First-principles data

Within DFT (r2SCAN), F at the Σ7 [1̄11] symmetric tilt boundary with a (321) boundary plane in bcc Mo (energetically preferred interstitial position, 0.93 nm² of boundary area per solute atom) (remark: this method missed its lab check) is found to have an E_seg vs. substitutional solute in bulk Mo (E_seg < 0: segregation favored) of -2.70 eV.